Simulation summary

At the PBE level, tetragonal ordered ZrGe0.5Si0.5O4 (space group I-4, No. 82) shows an a-axis lattice constant of 4.844 Å, a unit-cell edge length c of 10.66 Å, a density ρ of 5.459 g/cm³, a mean nearest-neighbor separation of 1.801 Å, a shortest O–X distance (X in the first shell) of 1.674 Å and a d_max from O to its first coordination shell of 1.786 Å.
At the LDA level, a sheet of PtO2 shows an ionisation energy of 7.1 eV.